Simulation summary

HSE06 on r2SCAN geometries (VASP) run on GaAs (gallium arsenide) (space group F-43m, cubic), substitutional Mg solute on the Ga site at a coherent (111) twin boundary, polar rotation twin boundary, defect charge -1, with respect to the same defect in the bulk on the lower-energy side (remark: not checked against measurements; uncertain by about 0.005 eV from the potential step across the fault) finished: E_site (hexagonal stacking, 1.2 Å from the fault midplane toward the anion face) = -0.023 eV, E_seg (cubic stacking, 2.0 Å from the fault midplane toward the cation face) = -0.014 eV